Computed values

DFT-PBEsol run on BaScAlO4 (space group Imma, #74) finished: atomic volume = 13 Å3/atom
MACE-MPA-0 (machine-learned potential) run on Ba3Mn2FeO9 (space group P3m1, #156), +1.5% biaxial strain in the (0001) plane (remark: doubtful) finished: atomic volume = 13 Å3/atom
DFT-r2SCAN run on ZrTaV4 (space group I212121, #24) finished: atomic volume = 16 Å3/atom
DFT-PBEsol run on Mg6Zr3Sc5 (space group Amm2), Amm2 order with 50% unlike pairs finished: atomic volume = 23 Å3/atom
DFT (LDA) run on Nb4W2CoNi (space group R-3m, #166), +2% biaxial strain in the (0001) plane finished: atomic volume = 15 Å3/atom
DFT-PBEsol run on Nb3WTi2C6 (space group P-3m1, #164) finished: atomic volume = 11 Å3/atom
PBEsol+SOC run on WGaCl6 (space group F-43m, #216) finished: atomic volume = 27 Å3/atom
TM run on Ti3Fe4Ga (space group P4/mmm), +3% biaxial strain in the (001) plane finished: atomic volume = 13 Å3/atom
DFT (LDA) run on Al2ZnSnN4 (space group Pm) finished: atomic volume = 12 Å3/atom
DFT-PBEsol run on ordered Hg0.8Zn0.2Se0.2Te0.8 (space group R3m, #160) finished: atomic volume = 32 Å3/atom
DFT-r2SCAN run on MgPb4SSe4 (space group I4/m, #87) finished: atomic volume = 27 Å3/atom
DFT-PBEsol run on NiIn4 (space group I41/a) (remark: doubtful: this method may have relaxed the cell to another structure than the given one) finished: atomic volume = 22 Å3/atom